Calculated properties

| Crystal | Space group | System | Functional | Remark | Result |
|---|---|---|---|---|---|
| H12Si108 model of a-Si:H with 10% H | - | reaction Si-H + HCl → Si-Cl + H2 of one molecule with one Si-H bond, on average for 3 bonds taken as representative | PBE0-D3(BJ) on r²SCAN+rVV10 geometries | barely checked against measurements; a learned potential made the glass; some cells of the glass have a lower form; probably about 0.2 eV too low, to judge by coupled cluster on molecules | E(TS) − E(free molecule) − E(empty glass) 1.15 eV |
| dizinc stannate | P4122 | Ba_Sn | r2SCAN meta-GGA | - | N_unpaired (q = +3) 1; N_unpaired (q = +1) 1; N_unpaired (q = -1) 1; N_unpaired (q = -2) 0.0; local magnetic moment on the Ba atom in charge state +3, within its PAW sphere 0.01 μB; local magnetic moment on the Ba atom in charge state +1, within its PAW sphere 0.00 μB |
| baddeleyite-type hafnium dioxide | - | H_i-Sc_Hf pair, charge -1, spin 1/2, about C1 symmetry, nucleus: Hf with 7 O at 2.04 to 2.24 Å, 3.38 Å from the atom with the most spin | HSE06 hybrid DFT | hardly checked against measurements for such a metal; this charge is never the stable one; the orbital term is left out, and may be large; the isotropic part lacks core polarization | ¹⁷⁷Hf Fermi contact hyperfine interaction 23.8 MHz; ¹⁷⁷Hf anisotropic hyperfine parameter b (A∥ = a + 2b) -0.95 MHz |
| Se-doped GaP (F-43m, 7.7×10²⁰ cm⁻³, 3.12% of P sites substituted) | - | periodic dopants in charge state q = 0, undoped lattice parameters from r2SCAN, w/o SOC | LAK on r²SCAN geometries | not checked against measurements | Fermi velocity relative to that of the undoped band, corrected for supercell zone folding 1; band-unfolding weight on the Fermi surface 85 %; Se-projected weight of the band at E_F 3.0 %; wavefunction weight of the undoped band on the replaced atom at k_F 1.2 % |
| bare Co(0001) | - | surface Co atom (bonded to 9 Co, and to Cl and Hf of the adsorbate; 0.1 Å above the adsorbate-free surface's top heavy atom; one of 2 alike) beside intact adsorbed HfCp2Cl2, coverage 1.19 per nm² | r²SCAN ΔSCF on r²SCAN+rVV10 geometries | its lab check passed, but had no case like this; its calibration, in a metal, may not carry over; about the mean of a spin-split line | Co 2p3/2 core-level binding energy relative to E_F (calibrated against one experimental peak) 778.29 eV |
| Mn on W's site beside O on Se's site in free-standing monolayer 2H-WSe2 | - | - | r²SCAN+rVV10 | not checked against measurements | formation energy when neutral (from α-Mn, O2 gas, bcc W and solid Se) -0.43 eV |
| Tl_i in amorphous Al2O3 | - | averaged over the lowest-energy site in each cell | DD-PBE0 on r²SCAN geometries | not checked against measurements; a learned potential made the glass | (3+/+) level relative to the valence band maximum 2.16 eV |
| zinc blende cadmium(II) telluride | F-43m | V_Cd-F_Te pair, Cs-symmetric defect, net charge +1 | r2SCAN meta-GGA | the structure may be metastable in r2SCAN | mean F–Cd distance over 2 neighbors of the defect F atom in a 64-site cell with one k-point 2.191 Å; total spin magnetic moment 0 μB |
| reaction RuOF4* + H* → RuOF3* + HF* on Ru(0001) precovered with 11.8 H per nm² | - | simulation cell of 1.02 nm² in the surface plane | rev-vdW-DF2 | the barrier may be too low, as DFT didn't follow the whole path; DFT didn't follow the whole path | transition-state Ru–F bond length for the bond being broken 2.14 Å; fluorine-hydrogen distance in the activated complex (bond being formed) 1.39 Å; abs(ν_imag) at the TS, rigid slab 985 cm⁻¹; q_ads(TS), net Bader charge -1.42 e; ZPE correction to the forward barrier -0.11 eV |
| an intermediate of the gas-phase ligand exchange Rh(acac)(cod) + Al(CH3)2Cl → Rh(cod)Cl + Al(acac)(CH3)2 | - | singlet, with both the old and the new bonds; acac: acetylacetonate, cod: 1,5-cyclooctadiene | PBE0-D3(BJ)//ωB97X-D3(BJ) | not checked against measurements | enthalpy at 298 K with respect to the infinitely separated reactants -100.1 kJ/mol |
| bilayer of H-WSTe (S-W-Te from the bottom) on H-WSTe (Te-W-S from the bottom) sliding from AbA BcB to AbA CaC stacking | - | stacking written from the bottom layer up, anion sites capitalized | rev-vdW-DF2 | not checked against measurements; sensitive to the choice of valence shells | Frenkel-Kontorova shear soliton energy 1.004 eV/nm; Frenkel-Kontorova tensile soliton energy 1.557 eV/nm; tensile domain wall thickness in the FK model 6.02 nm |
| one lead atom on an unsupported 1H-WS2 monolayer with two neighbouring sulfur vacancies on the upper side | - | - | r²SCAN+rVV10 | not checked against measurements; assumes that the spin changes freely | top-to-bottom penetration barrier (E_b) from the as-landed adsorbed state 7.08 eV; penetration barrier from below, relative to the landing site 5.41 eV |